Computed values

TM gives MgAuP in P4/nmm, no. 129 a volume of 17.4 Å³/atom.